First-principles data

With OFR2, we obtain for Pb₂Se₃Sr (space group Immm, no. 71) a cell volume per atom of 29 Å³/atom.